formula  symmetry  theory  result  measured
Ba₂CuAgAs₂  P-6m2  r²SCAN+rVV10 shifted to the HSE06 gap  RI at 589 nm (polarization ⊥ c) 4.42; refractive index for 589 nm light polarised parallel to the c-axis 3.57  -
CaGe(PO₄)₂  C2/c  r²SCAN shifted to the HSE06 gap  index of refraction at 589 nm for light polarized 13° from the c-axis 1.67; refractive index along the b axis at 589 nm 1.67; n (λ = 589 nm, E at 40° to a) 1.70  -
C₇H₆N₄O₄  P-1  r²SCAN+rVV10 shifted to the HSE06 gap  n (λ = 589 nm, E at 46° to a) 1.63; index of refraction at 589 nm for light polarized 22° from the c-axis 2.49; index of refraction at 39° to the b-axis for a wavelength of 589 nm 4.80  -
high-pressure hexagonal Li₂CO₃  -  r²SCAN shifted to the HSE06 gap  RI at 589 nm (polarization ⊥ c) 1.70; refractive index for 589 nm light polarised parallel to the c-axis 1.52  Li2CO3 (monoclinic, C2/c): refractive index = 1.43 (at 589 nm, lower of two listed values)
Cr₃Sb(PO₄)₄  Pm  r²SCAN+U shifted to the HSE06 gap  refractive index along the b axis at 589 nm 1.96; index of refraction at 589 nm for light polarized 30° from the c-axis 1.96; n (λ = 589 nm, E at 30° to a) 1.98  -
C5H5NO2  P212121  r²SCAN+rVV10 shifted to the HSE06 gap  refractive index at 589 nm for light polarized along a 1.75; refractive index along the b axis at 589 nm 1.94; refractive index for 589 nm light polarised parallel to the c-axis 1.66  -
C₇H₃Cl₂NO₄  P-1  r²SCAN+rVV10 shifted to the HSE06 gap  n (λ = 589 nm, E at 42° to a) 1.56; index of refraction at 35° to the b-axis for a wavelength of 589 nm 1.94; index of refraction at 589 nm for light polarized 39° from the c-axis 2.05  -
MgIn4S7  P-3m1  r²SCAN+rVV10 shifted to the HSE06 gap  RI at 589 nm (polarization ⊥ c) 2.86; refractive index for 589 nm light polarised parallel to the c-axis 3.04  -
Ba4OSe3  Pmm2  r²SCAN+rVV10 shifted to the HSE06 gap  refractive index at 589 nm for light polarized along a 2.26; refractive index along the b axis at 589 nm 2.28; refractive index for 589 nm light polarised parallel to the c-axis 2.27  -
AcAgS2  P-421m  r²SCAN+rVV10 shifted to the HSE06 gap  RI at 589 nm (polarization ⊥ c) 2.61; refractive index for 589 nm light polarised parallel to the c-axis 2.47  -
La₅CoRe₃O₁₆  P-1  r²SCAN+U shifted to the HSE06 gap  index of refraction at 51° to the b-axis for a wavelength of 589 nm 2.03; n (λ = 589 nm, E at 42° to a) 2.93; index of refraction at 589 nm for light polarized 24° from the c-axis 2.92  -
Cs₄OAt₂  I4/mmm  r²SCAN+rVV10 shifted to the HSE06 gap  RI at 589 nm (polarization ⊥ c) 1.82; refractive index for 589 nm light polarised parallel to the c-axis 1.90  -